## SrPd₅ [P6/mmm]
rev-vdW-DF2 results
mean density of states in a window of roughly ±0.2 eV centred on EF: 0.971 states/eV per atom